The etch step (*O)3Si(SH) + HCl(g) → (*O)2SiCl(SH) + *OH (HCl breaking the Si-O back bond) on OH-terminated SiO₂(101) (α-cristobalite, single silanols, 4.9 OH nm⁻²) (1.63 nm² supercell) was studied in HSE06-D3(BJ)//r2SCAN+rVV10, where its calculated Eg of the thin slab before reaction, surface states included equals 6.45 eV, its slab valence band maximum (VBM) including surface states, relative to vacuum, before reaction equals -7.90 eV, its lowest unoccupied level of the slab relative to the vacuum level before reaction equals -1.45 eV, its calculated electronic band gap of the thin slab in the transition structure, with surface states included equals 5.82 eV and its calculated band gap of the thin slab with adsorbed products, including surface states equals 5.96 eV. The etch step (*Si)2(*SiH)SiH + HCl(g) → (*Si)2SiHCl + *SiH2 (HCl breaking the Si-Si dimer bond; biaxially strained by +2%) on (100) silicon with a 2×1 dimer reconstruction and every dimer atom singly H-terminated (1.23 nm² supercell) was studied in HSE06-D3(BJ)//r2SCAN+rVV10 (remark: its k-points omit Γ, so the gap may be too wide), where its calculated Eg of the thin slab before reaction, surface states included equals 2.08 eV, its slab valence band maximum (VBM) including surface states, relative to vacuum, before reaction equals -5.67 eV, its lowest unoccupied level of the slab relative to the vacuum level before reaction equals -3.59 eV, its calculated electronic band gap of the thin slab in the transition structure, with surface states included equals 2.11 eV and its calculated band gap of the thin slab with adsorbed products, including surface states equals 2.12 eV.